* reaction Co(Me-amd)2* → Co(Me-amd)* + Me-amd* on Co/Si-terminated CoSi2(110), Me-amd: N,N'-dimethylacetamidinate: rev-vdW-DF2 (remark: DFT didn't follow the whole path) Co-N bond length in the transition state (breaking bond) 1.96 Å, abs(ν_imag) at the TS, rigid slab 85 cm^-1, transition-state net Bader charge of the adsorbate -1.80 e, zero-point energy correction to the forward activation energy -0.01 eV